1. YScSe2 (space group R-3m): AM05 (remark: doubtful: it includes the strain energy of another functional's geometry) ΔE_f -1.76 eV/atom